First-principles data

Crystal & Space group & Case & Method & Remark & Result \\
\hline
interstitially incorporated Ni in amorphous GeO$_2$ & - & charge 0, mean over cells' lowest sites & PBEsol on r2SCAN geometries & not checked against measurements; a learned potential made the glass & E$_{sol}$ (ref. bulk Ni) 1.79 eV; solution energy relative to a free Ni atom -3.67 eV \\
aqueous cleavage of the Si-Si bond of Si(OSiH3)(SiH3)(OH)-SiH3 (a cluster model of silicon with oxygen) by F⁻ & - & 3 further explicit waters, etchant at 1 mol/L, associative path & B3LYP-D4/C-PCM & this method missed its lab check & free energy rise between the two structures that determine the ωB97M-V barrier (25 °C) 67.7 kJ mol⁻¹ \\
reaction MgH(NiPr$_2$)(g) + e⁻ → Mg(NiPr$_2$)(g) + H⁻(g) & - & - & CCSD(T)//ωB97X-D3(BJ) & not checked against measurements & thermodynamic threshold (T = 0 K) 2.31 eV \\
rhombohedral Sb2Te3 & R-3m & K on Sb's site & r2SCAN+rVV10 with HSE06 band edges + a hydrogenic model with r2SCAN's band mass & an unsure finite-size correction; spin-orbit coupling matters here, and is left out; this method missed its lab check & (0/-) charge transition level above the VBM 0.00 eV; (0/-) charge transition level below the CBM 0.43 eV; (-/2-) charge transition level above the VBM 0.00 eV; (-/2-) charge transition level below the CBM 0.43 eV \\